Crystal, Symmetry, System, Method, Remark, Result
barium magnesium antimonide (Ba2MgSb2), "P-3m1, #164", -, DFT (PBEsol), doubtful: the cell is unstable against strain in DFT, C11 29.53 GPa; C12 35.73 GPa; C13 14.72 GPa; C33 56.94 GPa; C44 12.10 GPa
palladium germanide (Pd2Ge), "P63/mmc, #194", -, DFT (PBEsol), doubtful: the cell is unstable against strain in DFT, C11 211.6 GPa; C12 237.4 GPa; C13 134.7 GPa; C33 225.0 GPa; C44 34.86 GPa
Nb-Mo-Ni compound NbMo2Ni, "R-3m, #166", -, PET-OMat-S (machine-learned potential), -, C11 178.4 GPa; C12 311.1 GPa; C13 104.4 GPa; C33 361.4 GPa; C44 -25.70 GPa
PbCdSe2, P3m1, -, DFT (PBEsol), -, C11 46.13 GPa; C12 28.19 GPa; C13 29.51 GPa; C33 58.25 GPa; C44 -28.40 GPa
VNbO5, P4/nmm, -, SevenNet-0+D3(BJ) (machine-learned potential), doubtful: it relaxed to a cell whose proportions differ from the given one's by over 8%, C11 125.4 GPa; C12 135.3 GPa; C13 50.87 GPa; C33 65.72 GPa; C44 27.15 GPa
Y-Co-Ir compound Y3Co7Ir2, "R-3m, #166", -, DFT (PBEsol), doubtful: the cell is unstable against strain in DFT, C11 145.0 GPa; C12 198.9 GPa; C13 104.7 GPa; C33 282.2 GPa; C44 37.57 GPa
La-Mn compound LaMn2, "Fd-3m, #227", -, DFT (LDA), not the ground state; doubtful, C11 151.9 GPa; C12 102.9 GPa; C44 -8.22 GPa
tungsten palladium gallium sulfide (W4PdGaS8), "F-43m, #216", -, PET-OMat-S (machine-learned potential), -, C11 150.6 GPa; C12 98.67 GPa; C44 -142.9 GPa
lithium lead silicide (Li2PbSi), "F-43m, #216", -, PET-OMAD-S (machine-learned potential), -, C11 10.99 GPa; C12 45.25 GPa; C44 -9.55 GPa
V5Ta, P-62m, -, SevenNet-0 (machine-learned potential), -, C11 165.7 GPa; C12 230.6 GPa; C13 162.4 GPa; C33 201.0 GPa; C44 8.70 GPa
nickel silver manganese oxide (NiAg2Mn2O6), "R-3, #148", -, PET-OMat-S (machine-learned potential), not the ground state, C11 217.8 GPa; C12 79.23 GPa; C13 58.04 GPa; C33 157.2 GPa; C44 -12.72 GPa
scandium tungsten nitride (ScWN3), "R3c, #161", -, DFT (r2SCAN), doubtful: the cell is unstable against strain in DFT, C11 392.6 GPa; C12 186.2 GPa; C13 114.5 GPa; C33 260.5 GPa; C44 10.54 GPa
TlAt, Fm-3m, -, PET-MAD-S 1.6 (machine-learned potential), -, C11 32.80 GPa; C12 7.13 GPa; C44 -0.58 GPa
AgHSeZn, "R-3m, #166", -, PET-OMAD-S (machine-learned potential), -, C11 -145.1 GPa; C12 276.1 GPa; C13 47.86 GPa; C33 64.17 GPa; C44 -1.00 GPa
Rh2Pd2SbAs, P4mm, -, DFT (PBEsol), doubtful: the cell is unstable against strain in DFT, C11 222.1 GPa; C12 135.7 GPa; C13 132.4 GPa; C33 295.3 GPa; C44 -30.30 GPa
USn3, Pm-3m, -, CHGNet 0.3.0 (machine-learned potential), not the ground state, C11 43.47 GPa; C12 44.99 GPa; C44 -0.30 GPa
ordered W0.5Mo0.5N, "P-6m2, #187", constrained to the NbMoN2 lattice, DFT (r2SCAN), doubtful: the result may have an error that comes from the set-up or the analysis, C11 566.9 GPa; C12 161.7 GPa; C13 220.3 GPa; C33 646.4 GPa
Hf-Ga compound HfGa12, "Fm-3m, #225", -, PET-OMAD-S (machine-learned potential), -, C11 29.60 GPa; C12 66.52 GPa; C44 21.20 GPa
manganese carbide (Mn5C3), "I4/mcm, #140", constrained to the Mn5B3 lattice, MACE-MPA-0 (machine-learned potential), "doubtful: a control may not isolate what it is meant to, or may not be quite as described", C11 187.5 GPa; C12 21.68 GPa; C13 157.4 GPa; C33 191.3 GPa; C44 38.58 GPa
strontium mercury arsenide (SrHgAs), "P-6m2, #187", -, DFT (PBEsol), doubtful: the cell is unstable against strain in DFT, C11 54.10 GPa; C12 82.50 GPa; C13 18.67 GPa; C33 65.06 GPa; C44 22.51 GPa
Sc-Fe-Tl-Sn compound Sc2FeTl4Sn2, "I4/mmm, #139", constrained to the Sc2FeAl4Sn2 lattice, MACE-MPA-0 (machine-learned potential), -, C11 249.5 GPa; C12 149.0 GPa; C13 145.9 GPa; C33 299.8 GPa; C44 -181.4 GPa
Zr-Ru compound Zr3Ru, "Pm-3n, #223", -, PET-MAD-S 1.6 (machine-learned potential), doubtful: the cell is unstable against strain in DFT, C11 145.3 GPa; C12 97.48 GPa; C44 -32.16 GPa
titanium silicide (TiSi), "Pm-3m, #221", -, SevenNet-l3i5 (machine-learned potential), doubtful: the cell is unstable against strain in DFT, C11 90.60 GPa; C12 124.7 GPa; C44 30.27 GPa
magnesium lead zinc sulfide (MgPb2ZnS4), "I-4, #82", -, PET-OMat-S (machine-learned potential), doubtful: it relaxed to a cell whose proportions differ from the given one's by over 8%, C11 58.12 GPa; C12 43.80 GPa; C13 41.19 GPa; C33 43.57 GPa; C44 1.81 GPa
Na2InH5, P4/mmm, -, DFT (PBEsol), doubtful: the cell is unstable against strain in DFT, C11 37.52 GPa; C12 0.91 GPa; C13 9.02 GPa; C33 76.17 GPa; C44 -10.59 GPa
HfSi4C5, R3m, -, MACE-MPA-0 (machine-learned potential), -, C11 336.6 GPa; C12 118.7 GPa; C13 106.1 GPa; C33 362.2 GPa; C44 -49.92 GPa
silver indium gallium selenide (Ag2InGaSe4), "I-4, #82", -, DFT (PBEsol), -, C11 46.01 GPa; C12 39.50 GPa; C13 9.41 GPa; C33 20.62 GPa; C44 -0.27 GPa
F6Te, "Im-3m, #229", at 6 GPa, vdW-DF2, -, C11 155.8 GPa; C12 12.99 GPa; C44 -10.66 GPa
GeP4SnSr2, "I-4, #82", -, DFT (r2SCAN), doubtful: the cell is unstable against strain in DFT, C11 118.7 GPa; C12 46.61 GPa; C13 32.87 GPa; C33 41.69 GPa; C44 17.39 GPa
Au-Cu compound Au3Cu2, "P-3m1, #164", -, EAM (force field), -, C11 135.5 GPa; C12 135.7 GPa; C13 84.37 GPa; C33 188.9 GPa; C44 17.42 GPa
Mn-Co-Li compound MnCoLi2, "P4/mmm, #123", -, PET-OMat-S (machine-learned potential), doubtful: the cell is unstable against strain in DFT, C11 28.80 GPa; C12 62.98 GPa; C13 29.81 GPa; C33 95.81 GPa; C44 32.45 GPa
La-Ni-Zn-Ga compound La2Ni4ZnGa3, "P-4m2, #115", -, MACE-MPA-0 (machine-learned potential), -, C11 120.4 GPa; C12 36.94 GPa; C13 69.15 GPa; C33 97.24 GPa; C44 -13.44 GPa